DFT results

* F5W2 in C2/c: LDA avg. 1NN shell distance (W site) 2.021 Å